DFT results

[r²SCAN] a-InGaZnO4 obtained at a quenching rate of 270 K ps⁻¹, In atom (bonded to 5 O; 3.65 Å from the defect) at interstitial H (charge -1; as a hydroxyl; nearest metals Ga at 2.5 Å, Zn at 2.6 Å, Ga at 2.6 Å, In at 2.8 Å and Ga at 3.0 Å) (remark: not checked against measurements; a learned potential made the glass; metals trap two of the electrons, and in HSE06 such forms are almost never as stable as charge +1; includes a lasting rearrangement of the glass; without the cell's charged background, about 0.2 eV higher per unit of positive charge; with the core hole its sign may differ): initial-state In 1s binding-energy shift (relative to its element's mean in the defect-free film) = -0.33 eV, initial-state In 1s binding-energy shift (relative to the same atom without the defect) = -0.09 eV